First-principles data

At the ωB97M-V with measured sublimation enthalpies level, the reaction Mo(C6H6)2(g) + 6 O2(g) → Mo(s) + C6H6(g) + 6 CO2(g) + 3 H2(g) (remark: this method missed its lab check) shows a Δ_rH(298 K) of -26.80 eV.
According to ωB97M-V//r2SCAN+rVV10, the reaction O-H* + ZnEt2 → O-ZnEt* + C2H6 (first ligand exchange) on hydroxylated wurtzite ZnO(0001) (5.6 bridging OH nm⁻²) (in-plane supercell area 1.08 nm²) (remark: r2SCAN+rVV10 missed its lab check on barriers; a barrierless path may exist; a higher saddle may lie on the way; the polar slab has an unscreened field) has an E_a from an intermediate of 1.31 eV, a ΔE_TS with reactants at infinite separation as reference of -0.66 eV and a backward barrier from the adsorbed products of 1.14 eV.
At the r2SCAN + a Boltzmann size-effect model level, D03 Cu₃Al ((001)-oriented single crystal, current in the (001) plane at 90° to [110], completely diffuse boundary scattering at the surfaces) (remark: not checked against measurements; its bulk resistivity comes from a calculation that missed its lab check; the phonons aren't converged; the lattice has imaginary phonons at 295 K in one or more functionals) shows a square-wire resistivity at 295 K and 5 nm linewidth of 20.2 micro-ohm cm, a square-wire resistivity at 295 K and 10 nm linewidth of 12.0 micro-ohm cm and a square-wire resistivity at 295 K and 20 nm linewidth of 7.92 micro-ohm cm.
According to rev-vdW-DF2//r2SCAN+rVV10, the reaction Ru(tmm)(CO)3 → Ru(tmm)(CO)2* + CO (Ru(tmm)(CO)3 = tricarbonyl(trimethylenemethane)ruthenium) at a full inhibitor layer of 3-hexyne (bound by hexyne + H* → C6H11*; 2.7 per nm²), less one molecule per cell, on amorphous TiO₂ with 4.1 OH per 100 Å² of surface (in-plane cell area 1.46 nm²) (remark: not checked against measurements; one patch of a glass that a learned potential made) has a reaction energy before product desorption, relative to the separated reactants of 0.74 eV.
At the harmonic transition-state theory on rev-vdW-DF2 level, TaCl(ads) + H(ads) → Ta(ads) + HCl(ads) on Al-terminated Al₃Ta(110) (remark: this method missed its lab check on barriers) shows a base-10 logarithm of the per-site reverse rate constant in s⁻¹ at 300 °C and unit coverages of 12.1.
According to HISS, substitutional F on the O site in amorphous In-Ga-O (In:Ga = 1:5) (O site, d(Ga–O) = 1.80, 1.85, 1.95 Å in the defect-free cell, E_F = E_CBM, chemical potentials from ½F₂ and ½O₂) (remark: a learned potential made the glass; not checked against measurements; one site in one model) has a ΔE_f (charge +1) of 0.47 eV and a ΔE_f (charge -1) of 0.11 eV.
According to dielectric-dependent range-separated hybrid r2SCAN, an adatom of Se on free-standing monolayer GeSe (puckered) (remark: an unsure charge correction; such values missed their lab check) has a (0/-2) CTL above the VBM of 1.98 eV, a (0/-2) CTL below the CBM of 0.68 eV and an ε(0/-2) − E_vac of -3.54 eV.
According to r2SCAN+rVV10, the reaction B-N + H2 → B-H + H-N of one molecule with one B-N bond in a-SiBCN containing 8 at.% H (Si₂₈B₂₄N₅₄C₈H₁₀ cell) (at one 1.46 Å bond picked for a low transition state, with the attacked B bonded to 1 N and 2 C, and the leaving N to 1 B and 2 Si at angles of 98° and 130° to the bond, with the molecule beside it, before it reacts) (remark: the glass is a bond-switching model) has an atoms-in-molecules (AIM) charge on the B undergoing attack of 1.93 e, a leaving N Bader charge of -2.31 e, a net Bader charge on the reacting molecule's attacking H of -0.01 e and a transferred-H Bader charge of 0.00 e.